Calculated properties

Formula & Case & Functional & Remark & Binding energy E$_b$ of the hafnium 4f7/2 level with respect to the vacuum level of the surface without adsorbates (calibrated to one measured line) [eV] \\
\hline
hydroxylated m-HfO$_2$(-111) with terminal and bridging OH coverages of 2.3 and 2.3 nm⁻² & surface Hf atom (bonded to 6 O, and to O of the adsorbate; 1.8 Å below the adsorbate-free surface's top heavy atom) beside the adsorbed product of the step O-H* + O-Ti(OiPr)3* → (O)2Ti(OiPr)2* + iPrOH (earlier: Ti(OiPr)4 binds at O-H and loses OiPr as iPrOH), surface coverage 0.76 nm⁻² & HSE06 ΔSCF on r2SCAN+rVV10 geometries & its lab check passed, but had no case like this; its calibration, in a metal, may not carry over; the product may have lower forms; less sure for a transition metal in a compound & 21.41 \\